Computed values

compound & symmetry & functional & ε$_{s}$ \\
\hline
HfSi$_{5}$N$_{8}$ & R$\bar{3}$m & DFT-r2SCAN & 20 \\